Calculated properties

Compound  System  Theory  Remark  Br-Sn bond distance [Å]  Height above the topmost non-hydrogen atom of the adsorbate-free surface [Å]
amorphous InGaZnO₄ surface at a coverage of 6.9 OH per nm²  Br atom (in Br2HOSn; bonded to Sn; one of 2 alike) of the adsorbed product of the step O-SnBr3* + H2O → O-SnBr2(OH)* + HBr (earlier: SnBr4 binds at O-H and loses Br as HBr), at a coverage of 0.86/nm²  r2SCAN+rVV10  one small patch, and a learned potential made the glass; the surface is metastable, as it has a lower form; the product may have lower forms  2.50  2.5